Compound, Symmetry, Method, Result
PuCu2AgCl8, P-1, r²SCAN+U+rVV10, net magnetization 0.1 μB per atom
NiLa2Si3, Fmmm, r²SCAN, elastic constant C11 203 GPa; elastic constant C12 50.9 GPa; elastic constant C13 53.5 GPa; elastic constant C22 152 GPa; elastic constant C23 46.0 GPa; elastic constant C33 205 GPa